Crystal  Space group  Method  Result  expt.
EuIrGe3  I4mm, #107  DFT (PBE)  site-resolved spin magnetic moment of Eu 6.70 Bohr magnetons  -
europous fluoride (EuF2)  Fm-3m, #225  HSEsol  site-resolved spin magnetic moment of Eu 6.80 Bohr magnetons  -
rock-salt europium monotelluride  Fm-3m, #225  r2SCAN+D3  site-resolved spin magnetic moment of Eu 6.89 Bohr magnetons  ordered moment = 6.94 μB (NaCl type, for Eu, extrapolated to 0 K)
zircon-type europium(III) vanadate  -  vdW-DF-cx  site-resolved spin magnetic moment of Eu 6.00 Bohr magnetons  -
filled skutterudite EuRu4Sb12  -  PBE0  site-resolved spin magnetic moment of Eu 6.97 Bohr magnetons  -
Eu2ZnGe2OS6  P-42_1m, #113  revPBE  site-resolved spin magnetic moment of Eu 6.78 Bohr magnetons  -
EuWO4  I41/a  DFT-LDA  site-resolved spin magnetic moment of Eu 6.47 Bohr magnetons; site-resolved spin magnetic moment of W 0.00 Bohr magnetons  -
KEuPSe4  P2_1/m, #11  rev-vdW-DF2  site-resolved spin magnetic moment of Eu 6.74 Bohr magnetons  -